DFT results

At the detailed balance with unit sticking on r2SCAN+rVV10//rev-vdW-DF2 level, MoO2Br2/Mo(111) (remark: the same calculation in rev-vdW-DF2 missed its lab check on binding energies) shows a log10 k_des (s⁻¹) at 200 °C of -57.0, a log10 k_des (s⁻¹) at 300 °C of -43.9 and a log10 k_des (s⁻¹) at 400 °C of -34.7.

At the HSE06 (relaxed in HSE06) level, interstitial O in amorphous Ga-Zn-O with an Ga/Zn atomic ratio of 5/1 (at a site where it rests at charge 0 as a peroxide ion, with O bonded to Ga at 1.94 Å, Ga at 2.27 Å, and O bonded to Ga at 1.92 Å, Zn at 2.25 Å, Ga at 2.32 Å) (remark: a learned potential made the glass; not checked against measurements, and a related check on crystals missed; one site in one model) shows a (0/1−) charge transition level below the CBM of 1.89 eV, a (1−/2−) charge transition level below the CBM of 1.86 eV, a (0/2−) charge transition level above the VBM of 1.54 eV, a (0/1−) charge transition level above the VBM of 1.52 eV and a (1−/2−) charge transition level above the VBM of 1.55 eV.

At the harmonic transition-state theory on rev-vdW-DF2 level, SiHCl2_ads → SiCl2_ads + H_ads on silicon-terminated TiSi2(111) with the C54 structure (remark: this method missed its lab check on barriers) shows a log10 k_fwd (s⁻¹) at 200 °C of 10.2, a log10 k_fwd (s⁻¹) at 300 °C of 10.8, a log10 k_fwd (s⁻¹) at 400 °C of 11.1 and a log10 of the reverse rate constant in s⁻¹ at 300 °C, per site at unit coverages of 9.5.

According to r2SCAN-D4//ωB97X-D3(BJ), the loss of Cl⁻ from BCl3(OH2) on gas-phase electron attachment to leave neutral BCl2(OH2) (remark: not checked against measurements) has a thermodynamic threshold energy at 0 K of 1.22 eV.

According to r2SCAN meta-GGA, a Zn atom (bonded to 4 O; 3.17 Å from the defect) at an O vacancy holding two H (charge +2; as one H on metal and a hydroxyl; the missing O was bonded to 1 In, 1 Ga and 2 Zn; nearest metals Ga at 1.9 Å, Zn at 2.1 Å, Zn at 2.5 Å, In at 2.6 Å and Ga at 3.5 Å) in InGaZnO4 quenched into the amorphous state at 3 K ps⁻¹ (remark: such values missed their lab check; a learned potential made the glass; includes a lasting rearrangement of the glass) has a zinc-67 quadrupolar coupling C_Q of -32.2 MHz and an EFG asymmetry parameter η of 0.89.

At the PBE0-D3(BJ) on r2SCAN+rVV10 geometries level, one N2 molecule in organosilica glass (SiCOH) with equimolar CH3 and Si (model composition Si22C22O33H66) (lowest-energy interstitial site of one cell, centre 2.64 Å from the nearest pristine host atom, shortest contact with the host N···H 2.56 Å) (remark: not checked against measurements; the glass is a bond-switching model) shows an incorporation energy E_inc (free-gas reference, negative means bound) of -0.21 eV.

At the rev-vdW-DF2 level, inward diffusion of N at the Ta(110) surface (1.6 N atoms/nm², from its most stable site on the surface to that up to 2.15 Å deep) shows an overall energy barrier without zero-point correction of 1.43 eV, a ΔE_ZPE (transition state minus initial state) of -0.02 eV and a frequency factor at 300 °C of 6.3e+12 s⁻¹.

According to r2SCAN meta-GGA, the recoil ejection of SiHF from the surface of Si(100)-(2×1), with one H on each dimer atom, then modified (added HF: 0.8 per nm²) (kick along the outward normal to the group SiHF as a whole, which has 2 Si-Si bonds to the surface and whose Si lies 1.34 Å below the highest atom, 1.18 nm² cell at 0 K) (remark: this method missed its lab check on differences between elements' cohesive energies) has an unrelaxed removal energy of neutral SiHF (all atoms fixed) of 4.46 eV.